Formula, Symmetry, System, Theory, Result, expt.
TlInS2 (thallium indium sulfide), #19, -, r2SCAN+rVV10, density 5.88 g/cm³; energy above competing phases 52 meV/atom; cohesive energy 3.45 eV/atom, -
BePd2Li2, #139, -, r²SCAN, density 5.84 g/cm³; energy above competing phases 20 meV/atom; cohesive energy 3.47 eV/atom; states at Fermi level 0.24 per eV per atom, -
GaNi2Si, #187, -, r²SCAN, density 6.79 g/cm³; cohesive energy 4.65 eV/atom; states at Fermi level 0.407 per eV per atom, -
As2Se3 (diarsenic triselenide), #12, -, r2SCAN+rVV10, density 5.31 g/cm³; cohesive energy 2.96 eV/atom, As2Se3 (amorphous): density = 4.62 g/cm³ (bulk glass); As2Se3 (phase not stated): cohesive energy = 2.93 eV per atom (heats of formation)
ZnNiO3, R-3, -, r2SCAN+rVV10, density 6.14 g/cm³; energy above competing phases 11 meV/atom; cohesive energy 4.26 eV/atom, -
Ac2C3, #220, -, r²SCAN, density 8.39 g/cm³; energy above competing phases 93 meV/atom; cohesive energy 6.12 eV/atom; states at Fermi level 0.43 per eV per atom, -
W4Sc4C7, #160, -, r²SCAN, density 9.36 g/cm³; cohesive energy 7.21 eV/atom; states at Fermi level 0.30 per eV per atom, -
Tl2Zr3C2, #166, -, r²SCAN, density 9.17 g/cm³; energy above competing phases 86 meV/atom; cohesive energy 5.87 eV/atom; states at Fermi level 0.59 per eV per atom, -
V7Nb7AlAsO32, #1, -, r2SCAN+U, density 5.32 g/cm³; energy above competing phases 46 meV/atom, -
GaNbMn2, #225, -, OFR2, density 8.61 g/cm³; states at Fermi level 0.76 per eV per atom, -
Ta2VAu2C2, R-3m, -, r²SCAN, density 14.59 g/cm³; energy above competing phases 65 meV/atom; cohesive energy 6.49 eV/atom; states at Fermi level 0.51 per eV per atom, -
AlRe3Ti2, #194, -, r²SCAN, density 11.91 g/cm³; energy above competing phases 107 meV/atom; cohesive energy 6.30 eV/atom; states at Fermi level 0.41 per eV per atom, -
Fe6Zr6Si2P4H, #38, treated as non-magnetic, r²SCAN, density 6.92 g/cm³; cohesive energy 5.37 eV/atom; states at Fermi level 0.573 per eV per atom, -
Al2Ge9, Pmma, -, r²SCAN, density 4.88 g/cm³; energy above competing phases 77 meV/atom; cohesive energy 3.75 eV/atom; states at Fermi level 0.16 per eV per atom, -
GeSe (germanium(II) selenide), #198, -, r2SCAN+rVV10, density 5.34 g/cm³; cohesive energy 3.56 eV/atom, "GeSe (Pnma): cohesive energy = 642 kJ/mol (heats of formation); GeSe (orthorhombic, Pnma): density = 5.52 g/cm³"
OsHfN4, #63, -, r2SCAN+rVV10, density 8.33 g/cm³; energy above competing phases 505 meV/atom; cohesive energy 6.00 eV/atom, -